First-principles data

Compound & System & Method & Remark & Impurity segregation energy with respect to the substitutional position in bulk Al (negative = attractive) [eV] \\
\hline
fcc Al Σ3(111)[1-10] symmetrical tilt grain boundary with Mg solute & substituting for Al on the boundary plane, one solute atom per 0.83 nm² & r²SCAN & this method missed its lab check & 0.01 \\